Simulation summary

## amorphous phase of In-Ga-Zn-O with 1:3:6 cation stoichiometry, Ga atom (bonded to 5 O; 3.68 Å from the defect) at an O vacancy holding one H (charge +1; as H on metal; the missing O was bonded to 3 In and 1 Zn; nearest metals In at 2.2 Å, In at 2.5 Å, Zn at 2.5 Å, In at 2.5 Å and In at 3.0 Å)
LAK on r²SCAN geometries results
remark: such values missed their lab check; a learned potential made the glass
⁷¹Ga C_Q: -25.6 MHz

## amorphous In-Zn oxide (In:Zn = 2:1), In atom (bonded to 6 O; 2.76 Å from the defect) at interstitial H (charge +1; as a hydroxyl; nearest metals In at 2.7 Å, In at 2.8 Å, Zn at 2.8 Å, In at 2.9 Å and In at 3.1 Å)
DFT-r2SCAN results
remark: such values missed their lab check, which had only other elements; a learned potential made the glass
¹¹⁵In quadrupolar coupling constant C_Q: 117 MHz
asymmetry parameter η of the electric field gradient tensor: 0.18

## clean cobalt (0001) surface, ordered monolayer of the phosphonic acid C12H11O3P (R-PO(OH)2 → RPO3H* + ½ H2, R = biphenyl-4-yl), 3.81 molecules/nm², 2 per cell
r²SCAN+rVV10 on rev-vdW-DF2 geometries results
remark: not checked against measurements; uncertain by about 0.2 μB
adsorption-induced change in the spin magnetic moment of the ferromagnetic slab: 0.4 μB per molecule

## grain boundary diffusion of Cl in bcc W along the Σ3(112)[1$\bar{1}$0] symmetric tilt boundary
RPBE results
remark: the same calculation in r2SCAN missed its lab check; metastable, as the host can rebuild around the defect
Arrhenius activation energy for diffusion along [1$\bar{1}$0], including any point-defect formation term: 3.44 eV
Arrhenius activation energy for diffusion along [11$\bar{1}$], including any point-defect formation term: 3.27 eV

## the reaction HCOOH* → COOH* + H* on Mo(110) precovered with 2.7 N(CH3)2 per nm², 1.12 nm² cell
harmonic transition-state theory on optB88-vdW//rev-vdW-DF2 results
remark: the same calculation in rev-vdW-DF2 missed its lab check on clean surfaces' barriers; any barrier to entering the layer is left out
log₁₀ of the reaction probability per gas-surface collision at 300 °C, without blocking by the layer: 0.0

## fluorinated m-HfO$_{2}$($\bar{1}$11) with 18.3 F/nm², ligand transfer F* + B(OCH3)3 → OCH3* + BF(OCH3)2, which hands OCH3 to a top Hf atom (originally bonded to 5 F and 3 O), 1.31 nm² supercell
rev-vdW-DF2//r²SCAN+rVV10 results
remark: r2SCAN+rVV10 missed its lab check on barriers; a higher saddle may lie on the way; the barrier may be largely the molecule's release from another site; the starting site has a lower form; the surface is metastable, as it has a lower form
intrinsic barrier from the adsorbed state: 0.84 eV
transition-state energy vs. reactants at infinite separation: 0.20 eV

## reaction of adsorbed RhCl(PF3)2 with adsorbed B to give adsorbed Rh(PF3)2 and adsorbed BCl on Rh(211) pre-covered with 11.2 B atoms per nm², simulation cell of 1.78 nm² in the surface plane
rev-vdW-DF2 results
remark: this method missed its lab check on clean surfaces' barriers; the clean surface was searched harder than the layer; the clean surface's cell may differ in width
transition-state energy relative to that on the clean surface, both referenced to the gas phase: 0.45 eV

## wurtzite AlN with In on 4.17% of the cation sites and Y on 4.17% of the cation sites, stress-free, one quasi-random Al44In2Y2N48 cell, lowest unconstrained path found for polarization reversal in 48 formula units
r²SCAN+rVV10 results
remark: not checked against measurements
ferroelectric switching energy barrier: 81.9 meV per formula unit